Computed values

pristine am-InGaZnO4 surface, Al atom (bonded to 3 C, and to O of the surface) of intact adsorbed AlMe3, surface coverage 0.86 nm⁻² / r2SCAN ΔSCF on r2SCAN+rVV10 geometries (remark: its lab check passed, but had no case like this; one small patch, and a learned potential made the glass; its calibration, in a metal, may not carry over; at best metastable, as a reacted form is lower) / Al 2p3/2 core ionization energy (relative to the vacuum level of the surface with no adsorbate, calibrated using one experimental peak) 78.79 eV